DFT results

Within PBEsol, WCo4Al (P-3m1) is found to have a net spin moment of 0.2 Bohr magnetons per atom.
The (010) face of La3Co2Ni4 (#12) (5.9-Å-thick slab) was studied in r²SCAN+rVV10, where its net spin moment equals 0.4 Bohr magnetons per atom.